DFT results

Q: What does ωB97M-V//ωB97X-D3(BJ) give for the reaction TaCl4(O2CH)⁺(g) → TaCl3(O2CH)⁺(g) + Cl(g) (remark: not checked against measurements)?
A: The dissociation energy at 0 K is 0.63 eV.

Task: estimate the ωB97M-V//ωB97X-D3(BJ) result for the gas-phase dissociation AlCl(NHMe)⁺ → AlCl + NHMe⁺ (rearranged) (remark: not checked against measurements).
Answer: dissociation energy at 0 K 0.85 eV

Q: What does ωB97M-V//ωB97X-D3(BJ) give for the gas-phase dissociation Mo(NtBu)2(NH2)⁺ → Mo(NtBu)2⁺ + NH2 (remark: not checked against measurements)?
A: The dissociation energy at 0 K is 3.61 eV.

Q: What does ωB97M-V//ωB97X-D3(BJ) give for the dissociation of IrO2F2⁻ into IrO2F and F⁻ in the gas phase (remark: not checked against measurements; unsure, as CCSD(T) disagrees)?
A: The dissociation energy at 0 K is 3.19 eV.